We ran r2SCAN+rVV10 on a free-standing HfO2 slab (parent phase: polar orthorhombic Pca21, orientation: (111), cation layers: 3) (spontaneous polarization along c, positive termination gains 1 F⁻ and negative termination has 1 O swapped for F, both per 45 Å²) (remark: not checked against measurements; the k-mesh can miss a band edge) and found that its ionisation energy (polarization's positive face) is 7.55 eV, its ionisation energy (polarization's negative face) is 7.01 eV, its electron affinity (polarization's positive face) is 2.93 eV, its electron affinity (polarization's negative face) is 2.38 eV and its computed band gap (counting any surface states) is 4.63 eV.
We ran one-shot HSE06 on r2SCAN+rVV10 orbitals and geometries on an isolated slab with 6 metal-atom layers built from bulk P21/c ZrO2 in the (100) orientation (uncapped, biaxial strain: -1.5%) (remark: not checked against measurements; the k-mesh can miss a band edge) and found that its ionisation energy (mean of both faces) is 8.27 eV, its electron affinity (mean of both faces) is 3.00 eV and its computed band gap (counting any surface states) is 5.26 eV.
We ran one-shot HSE06 on r2SCAN+rVV10 orbitals and geometries on a free-standing (110) slab of tetragonal (P42/nmc) Hf0.5Zr0.5O2 with 6 cation layers (hkl for a 3.6 × 3.6 × 5.2 Å cell, Hf/Zr planes alternating, 2 × (O → NH) per face per 26 Å²) (remark: this method missed its lab check; it may have no barrier to the lower form; sensitive to the arrangement of H; only metastable; the k-mesh can miss a band edge) and found that its ionisation energy (from the bulk band edge, mean of both faces) is 6.78 eV.